Relaxed structures from a DFT study of the reaction Ru(CH2CHCHCH2)(CO)3* → Ru(CO)3* + CH2CHCHCH2* on Ru(0001) precovered with 10.1 H per nm²

They can include metastable forms and reference structures, such as a clean host or a free molecule. Learned potentials proposed many of the starting structures, and made any amorphous part.

A slab (H16Ru100), relaxed in rev-vdW-DF2 with the first 50 atoms held:
116
Lattice="13.5531 0 0 -6.7765 11.7373 0 0 0 25" pbc="T T F"
Ru 0 1.565 6
Ru 2.711 1.565 6
Ru 5.421 1.565 6
Ru 8.132 1.565 6
Ru 10.842 1.565 6
Ru -1.355 3.912 6
Ru 1.355 3.912 6
Ru 4.066 3.912 6
Ru 6.777 3.912 6
Ru 9.487 3.912 6
Ru -2.711 6.26 6
Ru 0 6.26 6
Ru 2.711 6.26 6
Ru 5.421 6.26 6
Ru 8.132 6.26 6
Ru -4.066 8.607 6
Ru -1.355 8.607 6
Ru 1.355 8.607 6
Ru 4.066 8.607 6
Ru 6.776 8.607 6
Ru -5.421 10.955 6
Ru -2.711 10.955 6
Ru 0 10.955 6
Ru 2.711 10.955 6
Ru 5.421 10.955 6
Ru 1.355 0.782 8.138
Ru 4.066 0.782 8.138
Ru 6.777 0.782 8.138
Ru 9.487 0.782 8.138
Ru 12.198 0.782 8.138
Ru 0 3.13 8.138
Ru 2.711 3.13 8.138
Ru 5.421 3.13 8.138
Ru 8.132 3.13 8.138
Ru 10.843 3.13 8.138
Ru -1.355 5.477 8.138
Ru 1.355 5.477 8.138
Ru 4.066 5.477 8.138
Ru 6.777 5.477 8.138
Ru 9.487 5.477 8.138
Ru -2.711 7.825 8.138
Ru 0 7.825 8.138
Ru 2.711 7.825 8.138
Ru 5.421 7.825 8.138
Ru 8.132 7.825 8.138
Ru -4.066 10.172 8.138
Ru -1.355 10.172 8.138
Ru 1.355 10.172 8.138
Ru 4.066 10.172 8.138
Ru 6.777 10.172 8.138
Ru 6.779 8.612 10.249
Ru 0.002 1.562 10.261
Ru 2.711 1.564 10.262
Ru 5.424 1.564 10.272
Ru 8.134 1.564 10.263
Ru 10.846 1.563 10.261
Ru -1.354 3.913 10.272
Ru 1.358 3.914 10.259
Ru 4.068 3.909 10.272
Ru 6.778 3.91 10.273
Ru 9.491 3.913 10.261
Ru -2.708 6.262 10.269
Ru -0.001 6.259 10.264
Ru 2.712 6.261 10.265
Ru 5.422 6.26 10.269
Ru 8.132 6.258 10.263
Ru -4.067 8.606 10.264
Ru -1.354 8.605 10.255
Ru 1.356 8.609 10.267
Ru 4.069 8.607 10.266
Ru 5.43 10.95 10.251
Ru -5.421 10.954 10.265
Ru -2.709 10.955 10.257
Ru -0.002 10.953 10.262
Ru 2.715 10.954 10.261
Ru 1.367 0.779 12.325
Ru 9.477 0.79 12.323
Ru 5.457 7.826 12.338
Ru 8.111 7.847 12.337
Ru -4.073 10.176 12.322
Ru 6.799 10.16 12.348
Ru 4.036 0.761 12.365
Ru 6.814 0.775 12.367
Ru 12.198 0.782 12.362
Ru 0.023 3.096 12.365
Ru 2.692 3.098 12.366
Ru 5.427 3.125 12.396
Ru 8.153 3.099 12.368
Ru 10.828 3.095 12.365
Ru -1.357 5.475 12.395
Ru 1.354 5.457 12.388
Ru 4.091 5.487 12.394
Ru 6.78 5.497 12.365
Ru 9.474 5.467 12.391
Ru -0.015 7.832 12.39
Ru 2.729 7.838 12.389
Ru -2.728 7.86 12.367
Ru -1.373 10.181 12.362
Ru 1.379 10.208 12.364
Ru 4.069 10.188 12.364
H 4.026 2.315 13.422
H 6.814 2.32 13.434
H 12.206 2.299 13.437
H 0.012 4.678 13.424
H 2.698 4.686 13.411
H 5.422 4.713 13.436
H 8.151 4.705 13.426
H 10.825 4.685 13.416
H 1.355 7.046 13.407
H -4.09 7.084 13.408
H -1.366 7.068 13.422
H 4.088 7.06 13.424
H -0.014 9.406 13.402
H 2.728 9.428 13.439
H 5.446 10.954 13.427
H -1.381 11.705 13.415
